compound & space group & theory & volume per atom [Å3/atom] \\
\hline
Nb$_2$Cu & #140 & HSE06 & 16 \\